First-principles data

a free-standing (111) slab of polar orthorhombic (Pca21) Hf0.5Zr0.5O2 with 5 cation layers (spontaneous polarization along c, Hf/Zr/Hf/Zr plane sequence, top and bottom surfaces each with 1 HCl added per 45 Å²) was studied in r2SCAN on r2SCAN+rVV10 geometries (remark: not checked against measurements), where its total energy of the corresponding bulk phase relative to the bulk m-phase (P21/c) equals 54.6 meV per cation.
a rhombohedral HfO2 (111) slab model (space group R3, No. 146, 5 cation layers, no substrate) (indexed on a 5.1 × 5.1 × 5.1 Å cell, with 2 H2O taken up on each face per 44 Å² cell, faces named by its polarization as cut) was studied in PBEsol on r2SCAN+rVV10 geometries (remark: not checked against measurements), where its total energy of the corresponding bulk phase relative to the bulk m-phase (P21/c) equals 192.5 meV per cation.
a free-standing (101) film of 8 cation layers cut from polar orthorhombic (Pca21) ZrO2 (polar axis c, with 3 H2O taken up on each face per 37 Å² cell) was studied in r2SCAN+rVV10 (remark: not checked against measurements), where its total energy of the corresponding bulk phase relative to the bulk m-phase (P21/c) equals 34.8 meV per cation.